Calculated properties

TlInAl2Cl8 [R-3] was studied in r2SCAN+rVV10, where its shortest Al–Cl distance equals 2.14 Å, its shortest In–Cl distance equals 3.24 Å and its shortest Tl–Cl distance equals 3.34 Å.
Th2Ta2O9 [C2221] was studied in DFT (r2SCAN), where its shortest Ta–O distance equals 1.91 Å and its shortest Th–O distance equals 2.22 Å.
Cu8ZnAl2 [P-1] was studied in DFT (r2SCAN), where its shortest Cu–Al distance equals 2.54 Å, its distance between nearest copper atoms equals 2.54 Å and its shortest Cu–Zn distance equals 2.56 Å.
Within DFT (r2SCAN), NiZn4 [I4/m] is found to have a distance between nearest zinc atoms of 2.58 Å and a shortest Ni–Zn distance of 2.59 Å.
Cs2CuP [Cmcm] was studied in r2SCAN+rVV10, where its shortest Cu–P distance equals 2.22 Å and its shortest Cs–Cu distance equals 3.53 Å.
Within r2SCAN+rVV10, C12H16Cl2CuN4O2 [P-1] is found to have a shortest H–C distance of 1.08 Å, a shortest N–C distance of 1.32 Å, a shortest C–O distance of 1.33 Å, a shortest N–Cu distance of 2.01 Å and a shortest Cu–Cl distance of 2.29 Å.
Sc2Ni4GaGe3 [P-4m2] was studied in DFT (r2SCAN), where its shortest Ni–Ge distance equals 2.25 Å, its shortest Ni–Ga distance equals 2.36 Å and its shortest Sc–Ni distance equals 2.94 Å.
Within r2SCAN+U, K2MnSi4O10 [P-1] is found to have a shortest Si–O distance of 1.57 Å, a shortest Mn–O distance of 2.05 Å and a shortest K–O distance of 2.60 Å.
Within r2SCAN+rVV10, GeSeCl2 [Pnna] is found to have a shortest Ge–Cl distance of 2.14 Å and a shortest Ge–Se distance of 2.35 Å.
Within DFT (r2SCAN), LaTiSn [P4/nmm] is found to have a shortest Ti–Sn distance of 2.91 Å and a shortest La–Sn distance of 3.28 Å.
Sr3Au4In [Immm] was studied in DFT (r2SCAN), where its distance between nearest gold atoms equals 2.76 Å, its shortest Au–In distance equals 2.80 Å and its shortest Sr–Au distance equals 3.20 Å.
Within DFT (r2SCAN), Fe2Pd2Au [C2/m] is found to have a distance between nearest iron atoms of 2.46 Å, a shortest Fe–Pd distance of 2.62 Å and a shortest Fe–Au distance of 2.71 Å.
CsUVBr6 [P312] was studied in r2SCAN+U+rVV10, where its shortest V–Br distance equals 2.67 Å, its shortest U–Br distance equals 2.91 Å and its shortest Cs–Br distance equals 3.56 Å.
Nb3Co3C [Fd-3m] was studied in DFT (r2SCAN), where its shortest Nb–C distance equals 2.15 Å and its distance between nearest cobalt atoms equals 2.42 Å.
Within DFT (r2SCAN), Sr3GaAlSn2 [Imm2] is found to have a shortest Ga–Al distance of 2.46 Å, a shortest Al–Sn distance of 2.72 Å, a shortest Ga–Sn distance of 2.72 Å, a shortest Sr–Ga distance of 3.41 Å and a shortest Sr–Al distance of 3.44 Å.
NaTl2Al3F12 [R-3m] was studied in DFT (r2SCAN), where its shortest Al–F distance equals 1.77 Å, its shortest Na–F distance equals 2.32 Å and its shortest Tl–F distance equals 2.68 Å.
Within DFT (r2SCAN), Sc3Ag9Zn2 [Immm] is found to have a shortest Ag–Zn distance of 2.68 Å, a distance between nearest silver atoms of 2.76 Å and a shortest Sc–Ag distance of 2.81 Å.
Within DFT (r2SCAN), CuAu2Zn [I4/mmm] is found to have a shortest Au–Zn distance of 2.69 Å and a shortest Cu–Au distance of 2.69 Å.
Within DFT (r2SCAN), Zr5Ir2Bi2 [Cmce] is found to have a shortest Zr–Ir distance of 2.74 Å and a shortest Zr–Bi distance of 3.08 Å.
Within DFT (r2SCAN), Y2Ru5Ga9 [I4/mmm] is found to have a shortest Ru–Ga distance of 2.41 Å and a shortest Y–Ga distance of 2.97 Å.
TiNiRhPd [Pmmm] was studied in DFT (r2SCAN), where its shortest Ni–Pd distance equals 2.62 Å and its shortest Ti–Rh distance equals 2.62 Å.
Sc2Ti2Sn2N [I4/mmm] was studied in DFT (r2SCAN), where its shortest Ti–N distance equals 2.09 Å, its shortest Sc–N distance equals 2.28 Å and its shortest Sc–Sn distance equals 2.96 Å.
TiNb4In [Cmmm] was studied in DFT (r2SCAN), where its distance between nearest niobium atoms equals 2.82 Å, its shortest Ti–Nb distance equals 2.82 Å and its shortest Ti–In distance equals 2.87 Å.
Within r2SCAN+U, Rb2NpI5Cl [I4mm] is found to have a shortest Np–Cl distance of 2.57 Å, a shortest Np–I distance of 2.97 Å and a shortest Rb–I distance of 4.09 Å.
Within DFT (r2SCAN), Ta4CP2 [P-62m] is found to have a shortest Ta–C distance of 2.17 Å and a shortest Ta–P distance of 2.52 Å.
LaAsS [Pnma] was studied in DFT (r2SCAN), where its distance between nearest arsenic atoms equals 2.48 Å and its shortest La–S distance equals 2.92 Å.
Within DFT (r2SCAN), LaAuAl2 [Cmcm] is found to have a distance between nearest aluminum atoms of 2.68 Å, a shortest Au–Al distance of 2.71 Å and a shortest La–Au distance of 3.10 Å.
K3NpMo2O10 [P-1] was studied in DFT (r2SCAN), where its shortest Mo–O distance equals 1.74 Å, its shortest Np–O distance equals 1.84 Å and its shortest K–O distance equals 2.63 Å.
VNi2P3 [Pmc21] was studied in DFT (r2SCAN), where its shortest Ni–P distance equals 2.20 Å and its shortest V–P distance equals 2.40 Å.
Within DFT (r2SCAN), La2Co2SiC [Immm] is found to have a shortest Co–C distance of 1.77 Å, a shortest Co–Si distance of 2.35 Å and a shortest La–C distance of 2.66 Å.
Within r2SCAN+rVV10, Fr2HgCl4 [I4/mmm] is found to have a shortest Hg–Cl distance of 2.61 Å and a shortest Fr–Cl distance of 3.51 Å.
KNaS2 [P-62m] was studied in r2SCAN+rVV10, where its distance between nearest sulfur atoms equals 2.12 Å, its shortest Na–S distance equals 2.94 Å and its shortest K–S distance equals 3.08 Å.